- AsBa4Cd2P3 (#8): hybrid DFT (HSE06) E_form -0.98 eV per atom
- B2Ga3NP4(11-20) surface (#160), 3.4 Å thick film: hybrid DFT (HSE06) calculated band gap 2.64 eV
- Ca5Se6Sr(010) surface (#12), 6.3 Å thick film: DFT (r2SCAN) electron affinity χ 2.69 eV
- Zr4N3 (R3m), neutral N vacancy (site 3 of 3), 28-atom cell, Zr-rich: DFT (LDA) (remark: doubtful: it includes the strain energy of another functional's geometry) energy of formation -0.43 eV
- CGaTa2 MAX phase, Pt_{Ga} center, substitution level 1/8: DFT (PBEsol) density of states within about 0.4 eV of the Fermi energy 0.356 states/eV per atom
- full-Heusler AlMn2Ti: PBEsol+SOC (remark: doubtful) density of states within about 0.2 eV of the Fermi energy 0.588 states/eV per atom, maximum local spin moment 1.829 μB, largest absolute orbital contribution to an atom's magnetic moment 0.028 μB
- CoLaN3(010) surface (#12), 6.0 Å thick film: PET-MAD-S 1.6+D3(BJ) (machine-learned potential) surface energy 1.06 J/m^2
- Cu2F2H3KO8P2 (#12): DFT (LDA) maximum local spin moment 0.000 μB
- scheelite-type CaMoO4 (I41/a), Ru substituting for Mo, 1 in 4: PBEsol+U total spin magnetic moment of the cell 2 μB, maximum local spin moment 1.028 μB
- CaMnSe3Sr (#63), Fe_{Mn} center, substitution level 1/6: vdW-DF (remark: not the ground state) total spin magnetic moment of the cell 29 μB, maximum local spin moment 4.251 μB
- GaAl4P2Sb3 (Cm), (010) surface, 8.3 Å film: hybrid DFT (HSE06) electron affinity χ 4.00 eV
- Ag2UF8 (I4/mmm): hybrid DFT (HSE06) calculated band gap 2.93 eV